Calculated properties

r²SCAN on r²SCAN+rVV10 geometries predicts that a surface Si atom (bonded to 3 N, and to Cl of the adsorbate; 0.3 Å below the adsorbate-free surface's top heavy atom; Si-N 1.61 to 1.77 Å, Si-adsorbate Cl 2.30 Å) beside intact adsorbed AlCl3 on clean β-Si3N4(0001) slab (0.67 nm⁻² coverage) (remark: the surface is metastable, as it has a lower form; at best metastable, as a reacted form is lower) has a ground-state Bader charge of Si of 2.97 e and a final-state Bader charge of Si, including the core-hole charge of 2.75 e.
r2SCAN meta-GGA gives a defect pair of a C-for-Si substitution and a F-for-O substitution (CSi–FO) in α-quartz silicon dioxide (defect charge of -1) an atoms-in-molecules (AIM) charge of one silicon atom 3.6 Å from the defect's center of 3.23 e, an atoms-in-molecules (AIM) charge of one oxygen atom 3.7 Å from the defect's center of -1.61 e, an atoms-in-molecules (AIM) charge of one oxygen atom 3.8 Å from the defect's center of -1.62 e, an atoms-in-molecules (AIM) charge of one silicon atom 3.9 Å from the defect's center of 3.23 e and an atoms-in-molecules (AIM) charge of one silicon atom 4.2 Å from the defect's center of 3.22 e.